1. FePt2Cu [P4/mmm]: r²SCAN permittivity at 633 nm (ε1) -7.2, permittivity at 633 nm (ε2) 28
2. BiScS2 [P3m1]: r2SCAN+rVV10 permittivity at 633 nm (ε1) 7.6, permittivity at 633 nm (ε2) 6.7
3. SrAgGa$_{3}$ [Cmcm, orthorhombic]: r²SCAN permittivity at 633 nm (ε1) -9.0, permittivity at 633 nm (ε2) 17
4. ZrAsP [P4/nmm, tetragonal]: r²SCAN permittivity at 633 nm (ε1) 13, permittivity at 633 nm (ε2) 26
5. NbCuIn [I4mm, tetragonal]: r²SCAN permittivity at 633 nm (ε1) 6.0, permittivity at 633 nm (ε2) 18
6. BaCaMg$_{2}$Si$_{2}$ [P$\bar{3}$m1, trigonal]: r²SCAN permittivity at 633 nm (ε1) 11, permittivity at 633 nm (ε2) 19
7. ScWTcOs [F$\bar{4}$3m, cubic]: r²SCAN permittivity at 633 nm (ε1) 29, permittivity at 633 nm (ε2) 35
8. PdAu$_{2}$Zn$_{2}$ [R$\bar{3}$m, rhombohedral]: r²SCAN permittivity at 633 nm (ε1) -14, permittivity at 633 nm (ε2) 12
9. LaRhAs [I4$_{1}$md, tetragonal]: r²SCAN permittivity at 633 nm (ε1) 3.1, permittivity at 633 nm (ε2) 22
10. Sr$_{2}$Pd$_{6}$Si [R$\bar{3}$m, rhombohedral]: r²SCAN permittivity at 633 nm (ε1) -2.0, permittivity at 633 nm (ε2) 17
11. ScMg$_{5}$ [P4/mmm, tetragonal]: r²SCAN permittivity at 633 nm (ε1) -24, permittivity at 633 nm (ε2) 22
12. Sr$_{3}$Ni$_{2}$ [Cmmm, orthorhombic]: r²SCAN permittivity at 633 nm (ε1) -1.3, permittivity at 633 nm (ε2) 13
13. LaPd4As3 [P4/mmm]: r²SCAN permittivity at 633 nm (ε1) -2.6, permittivity at 633 nm (ε2) 14
14. HfNiCu [Cmmm]: r²SCAN permittivity at 633 nm (ε1) 11, permittivity at 633 nm (ε2) 16
15. Sc6SiBi2 [P-62m]: r²SCAN permittivity at 633 nm (ε1) 3.2, permittivity at 633 nm (ε2) 14
16. Ni2Ge [P-1]: r²SCAN permittivity at 633 nm (ε1) -3.2, permittivity at 633 nm (ε2) 17
17. TbNiAl$_{4}$ [Cmcm, orthorhombic]: r²SCAN permittivity at 633 nm (ε1) 0.79, permittivity at 633 nm (ε2) 23
18. SrCu$_{3}$ [P6$_{3}$/mmc, hexagonal]: r²SCAN permittivity at 633 nm (ε1) -8.2, permittivity at 633 nm (ε2) 6.6
19. ZrNb$_{2}$Si [Cmcm, orthorhombic]: r²SCAN permittivity at 633 nm (ε1) 2.2, permittivity at 633 nm (ε2) 24
20. RuRhAlSi [F$\bar{4}$3m, cubic]: r²SCAN permittivity at 633 nm (ε1) 4.7, permittivity at 633 nm (ε2) 15
21. YScAs [I4/mmm, tetragonal]: r²SCAN permittivity at 633 nm (ε1) 2.7, permittivity at 633 nm (ε2) 10
22. Hf$_{5}$Zr$_{2}$N$_{2}$ [C2/m, monoclinic]: r²SCAN permittivity at 633 nm (ε1) -1.5, permittivity at 633 nm (ε2) 21
23. La8In [C2/m]: r²SCAN permittivity at 633 nm (ε1) -15, permittivity at 633 nm (ε2) 25
24. Ni$_{5}$CuSb$_{2}$ [I4/mmm, tetragonal]: r²SCAN permittivity at 633 nm (ε1) -6.6, permittivity at 633 nm (ε2) 16